First-principles data

Task: estimate the r²SCAN result for RbKCaH₄ (I4mm).
Answer: hole effective mass in the ab plane 3.2 mₑ and hole effective mass along c 2.7 mₑ